Computed values

crystal & symmetry & system & method & remark & result & experimental value \\
\hline
monoclinic ordered CdS0.4Se0.4Te0.2(010) surface & Cm, monoclinic & 4.3 Å slab & r²SCAN & - & surface energy 0.30 J/m² & - \\
trigonal Mo1 Nb1 Se1 Te3 & P3m1, trigonal & neutral F in an interstitial position, 24-atom simulation cell, with respect to the elemental phases & optB86b-vdW & doubtful: it includes the strain energy of another functional's geometry & formation energy -2.25 eV & - \\
tetragonal Ga5 In1 Sb6 & P-4m2, tetragonal & Cd incorporated on the Ga sublattice (site 3 of 3), 1 out of 10 & PET-OMAD-S (machine-learned potential) & - & substitution energy 0.62 eV & - \\
Nb5Te4 & I4/m & P substituting for Te, 1 in 12 & PBEsol & - & substitution energy -1.01 eV & - \\
A15 Cr3Si & - & Na incorporated on the Si sublattice, 1 out of 8 & SCAN & - & density of states within about 0.4 eV of the Fermi level 0.673 states/eV per atom & - \\
orthorhombic Au1 La2(001) surface & Pnma, orthorhombic & 18.8 Å slab & HSE06 & - & work function 2.48 eV & - \\
orthorhombic Mo3 Se8 Ti1 & Pmm2, orthorhombic & As incorporated on the Se sublattice (site 3 of 4), 1 out of 16 & r²SCAN & - & density of states within about 0.4 eV of the Fermi level 0.467 states/eV per atom & - \\
Sc5Rh6Ga & Immm & - & r²SCAN & - & lattice constant a 4.479 Å; lattice constant b 6.373 Å; lattice constant c 13.41 Å & - \\
monoclinic Ge1 Ni5 Pt3 Si3 & Pm, monoclinic & neutral Si vacancy (next to 6 Ni and 3 Pt), 24-atom simulation cell & r²SCAN & - & mean outward shift of the defect site's first shell of neighbours -0.075 Å; largest shift of a host atom 1.698 Å & - \\
orthorhombic Pd4 Sb4 Sr3 & Pmmm, orthorhombic & neutral native Sr interstitial, 33-atom simulation cell & TM & - & density of states within about 0.4 eV of the Fermi level 0.333 states/eV per atom & - \\
low-temperature orthorhombic NaCN(001) surface & Pmmn, orthorhombic & 4.9 Å slab & HSE06 & - & ionization energy 8.16 eV & - \\
orthorhombic Au1 Ca3 Pt2(100) surface & Cmmm, orthorhombic & 9.8 Å slab & PBEsol & - & density of states within about 0.2 eV of the Fermi level 0.315 states/eV per atom & - \\
monoclinic Ca1 Sc4 Se5 & C2/m, monoclinic & neutral antisite Ca on the Sc sublattice (site 1 of 2), 30-atom simulation cell, with respect to the elemental phases & r²SCAN & doubtful: it includes the strain energy of another functional's geometry & formation energy -0.56 eV & - \\
rhombohedral Ni1 Pd2 Sn4 & R-3m, rhombohedral & - & MACE-MPA-0 (machine-learned potential) & without LO-TO splitting & highest zone-center phonon 200 cm⁻¹ & - \\
orthorhombic As1 C4 Cd2 P1 Ta8 & Imm2, orthorhombic & - & r²SCAN & - & volume 14.8 Å³ per atom & - \\
TiAl3-type Pd3In & I4/mmm & - & PBEsol & - & density of states within about 0.4 eV of the Fermi level 0.582 states/eV per atom & - \\
InGeTe3 & P-31m & sheet, 2 layers & rVV10 & - & electron affinity 4.92 eV & - \\
hexagonal Si3 Ti5 & P63/mcm, hexagonal & Ag incorporated on the Si sublattice, 1 out of 12 & r²SCAN+SOC & doubtful: it includes the strain energy of another functional's geometry & substitution energy 2.99 eV & - \\
cubic Al1 Co1 Ti1 V1 & F-43m, cubic & - & MACE-MPA-0+D3(BJ) (machine-learned potential) & without LO-TO splitting & highest zone-center phonon 360 cm⁻¹ & - \\
tetragonal Eu1 F1 Sb1 Zn1(101) surface & P4/nmm, tetragonal & 7.7 Å slab & PBEsol & - & ionization energy 3.56 eV & - \\
rhombohedral Al1 B3 P4 & R3m, rhombohedral & Sb incorporated on the P sublattice (site 3 of 4), 1 out of 16 & LDA & doubtful: it includes the strain energy of another functional's geometry & substitution energy 1.97 eV & - \\
F1 N1 Sr2 & - & (001)-oriented film, about 13 Å thick, with hydrogen in place of the outermost fluorine & r²SCAN & - & electron affinity 1.10 eV & - \\
cubic Mn1 O6 Sr2 Zr1 & Fm-3m, cubic & - & PBEsol & not the ground state & largest spin moment on one atom 2.457 μB & - \\
tetragonal Mg2 Pt1 Si1 Sr1(100) surface & I4mm, tetragonal & 8.8 Å slab & HSE06 & doubtful: it includes the strain energy of another functional's geometry & surface energy 1.03 J/m² & - \\
Hf1 S1 Se9 Sn4 & - & Cl incorporated on the Se sublattice (site 2 of 9) in a sheet, 1 out of 18 & SevenNet-0 (machine-learned potential) & - & substitution energy -1.00 eV & - \\
orthorhombic ordered In0.2Ga0.8P0.8Sb0.2 & Imm2, orthorhombic & neutral antisite Ga on the P sublattice (next to 4 Ga), 30-atom simulation cell & r²SCAN+D4 & doubtful: the moment doesn't fit the electron count, so bands are partly filled on this k-mesh & net spin moment of the cell 0.794 μB; largest spin moment on one atom 0.084 μB & - \\
orthorhombic Bi1 O8 Sb1 Y2 & Cmmm, orthorhombic & - & PBEsol & - & electron effective mass 0.28 electron masses & - \\
tetragonal Ga2 La1 Ni1 Rh1(100) surface & P4/nmm, tetragonal & 6.4 Å slab & r²SCAN & - & surface energy 1.40 J/m² & - \\
Mn & Cmcm & (001) surface, 13.1 Å film & PBEsol & doubtful & work function 4.94 eV & Mn (I-43m): work function 3.8 eV (photoelectric) \\
Pb3TeO4I2 & Amm2 & - & SevenNet-0 (machine-learned potential) & - & bulk modulus 32 GPa & - \\
orthorhombic As1 Ba2 Ga1 P1(100) surface & Pmmn, orthorhombic & 4.3 Å slab & PBEsol & - & density of states within about 0.2 eV of the Fermi level 0.884 states/eV per atom & - \\
orthorhombic C1 Hf3 N5 Zr3 & Pmm2, orthorhombic & - & optB88-vdW & - & density of states within about 0.4 eV of the Fermi level 0.273 states/eV per atom & - \\